According to r²SCAN+rVV10, monoclinic PtGe2Te2S2 (space group C2/m) (T = 300 K) has an ω at 50% κph accumulation (100 nm grains) of 61 cm-1 and an ω at 90% κph accumulation (100 nm grains) of 134 cm-1.
At the r²SCAN+rVV10 level, monoclinic Mn(SeO4)2 (space group C2/m) (T = 300 K) shows an ω at 50% κph accumulation (100 nm grains) of 84 cm-1 and an ω at 90% κph accumulation (100 nm grains) of 457 cm-1.
At the r²SCAN+rVV10 level, SrAl2Te2Se2 (space group Cccm) (at 300 K) shows an ω at 50% κph accumulation (100 nm grains) of 45 cm-1 and an ω at 90% κph accumulation (100 nm grains) of 336 cm-1.
At the r²SCAN+rVV10 level, tetragonal Y2Ti2O5Te2 (space group I4/mmm) (T = 600 K) shows an ω at 50% κph accumulation (100 nm grains) of 72 cm-1 and an ω at 90% κph accumulation (100 nm grains) of 346 cm-1.
According to DFT-r2SCAN, tetragonal Cu2MgO4 (space group I41/a) (T = 300 K) has an ω at 50% κph accumulation (100 nm grains) of 97 cm-1 and an ω at 90% κph accumulation (100 nm grains) of 302 cm-1.
According to r²SCAN+rVV10, orthorhombic Sr2MgSb2 (space group Cmc21) (T = 600 K) has an ω at 50% κph accumulation (100 nm grains) of 43 cm-1 and an ω at 90% κph accumulation (100 nm grains) of 93 cm-1.
According to r²SCAN+rVV10, trigonal Bi2Te3 (bismuth(III) telluride) (space group P-3m1) (T = 300 K) has an ω at 50% κph accumulation (100 nm grains) of 32 cm-1 and an ω at 90% κph accumulation (100 nm grains) of 102 cm-1.
At the DFT-r2SCAN level, tetragonal MgRu2O6 (space group P42/mnm) (T = 600 K) shows an ω at 50% κph accumulation (100 nm grains) of 109 cm-1 and an ω at 90% κph accumulation (100 nm grains) of 302 cm-1.